Calculated properties

Within r2SCAN+rVV10, the reaction O-Mg(C5H5)* + H2 → O-MgH* + CpH (co-reactant's ligand exchange; following O-H* + MgCp2 → O-Mg(C5H5)* + CpH; the grafted Mg is bonded to one O and one OH of the surface) on α-cristobalite SiO2(101) surface with 4.9 single silanol groups/nm² (cell area 1.63 nm²) is found to have a saddle-point distance R(H···C) of the bond formed in the reaction of 1.33 angstrom, a saddle-point distance R(Mg···H) of the bond formed in the reaction of 1.84 angstrom, a H-H distance at the transition state (a bond that the reaction breaks) of 1.16 Å, a Mg-C distance at the transition state (a bond that the reaction breaks, shortest of 5) of 2.35 Å, a Mg-C distance at the transition state (a bond that the reaction breaks, longest of 5) of 3.03 Å and a lower limit for the imaginary reaction-coordinate frequency of the activated complex of 835 cm-1.